GGA-PBEsol run on Zn7S4Se3 (R3m, No. 160), 43% unlike-species pairs, R3m ordering finished: energy difference ΔE with respect to the R3m arrangement having 29% dissimilar-atom pairs = 0.082 meV/atom
WC run on Al4Ga3As7 (R3m, No. 160), 43% unlike-species pairs, R3m ordering (remark: doubtful: it includes the strain energy of another functional's geometry) finished: energy difference ΔE with respect to the R3m arrangement having 29% dissimilar-atom pairs = 0.915 meV/atom